Calculated properties

Formula & Space group & Case & Functional & Remark & Result \\
\hline
1T-HfS2 & P-3m1 & - & rev-vdW-DF2 & - & average volume per atom 22.0 Å^3/atom \\
monoclinic Al5Cu2NiCo2 & Cm & - & HSE & - & calculated VBM–CBM gap 0.00 eV \\
A15 AuV3 & Pm-3n & +1.5% biaxial strain in the (111) plane & HSE & - & density of states N(E) averaged over approximately EF ± 0.2 eV 0.613 states/eV per atom \\
AgPd4Sn & F-43m & on the lattice of AgCu4Sn & r²SCAN & - & density of states N(E) averaged over approximately EF ± 0.2 eV 0.486 states/eV per atom; polycrystalline shear modulus in the Voigt-Reuss-Hill approximation 71.35 GPa; Young's modulus (Voigt–Reuss–Hill average) 200.2 GPa; C11 413.8 GPa; C12 308.9 GPa; C44 87.65 GPa \\
CrTe2 & Pnnm & -0.5% biaxial strain in the (001) plane & r²SCAN & not the ground state & density of states N(E) averaged over approximately EF ± 0.2 eV 0.557 states/eV per atom; largest atomic spin magnetic moment 3.121 μB; strain energy 0.539 meV atom⁻¹; ⟨σ∥⟩ (tension positive) -0.640 GPa \\
rhombohedral SnSi4C5 & R3m & - & GGA-PBEsol & - & aggregate shear-wave velocity VS 5.961 km s⁻¹; Debye temperature (elastic) 870.1 K \\
Ba2Lu2O5 & Ima2 & -0.75% biaxial strain in the (100) plane & MACE-MPA-0 (machine-learned potential) & - & average volume per atom 18.0 Å^3/atom \\
monoclinic La6GeTe3S2 & C2/m & +1.2% uniaxial strain along [010] & LDA & - & density of states N(E) averaged over approximately EF ± 0.4 eV 0.433 states/eV per atom \\
SrAuO2 & Cmmm & - & r²SCAN & - & density of states N(E) averaged over approximately EF ± 0.2 eV 0.058 states/eV per atom \\
rhombohedral Pt3Fe3Mn2 & R-3m & - & GGA-PBEsol & not the ground state & mass per unit volume 13.28 g/cc; mean distance to the closest neighbouring atom 2.600 angstrom; lattice parameter a 2.708 angstrom; unit cell dimension c 50.92 angstrom; avg. NN distance at the Pt site (12 neighbors) 2.687 angstrom \\
rhombohedral B2Al5P7 & R3m & - & PET-OMAD-S (machine-learned potential) & - & incompressibility 95 GPa \\
Rh7Ag & Fm-3m & +1.2% biaxial strain in the (001) plane & HSE & - & density of states N(E) averaged over approximately EF ± 0.2 eV 0.897 states/eV per atom; strain energy 3.919 meV atom⁻¹; ⟨σ∥⟩ (tension positive) 3.776 GPa \\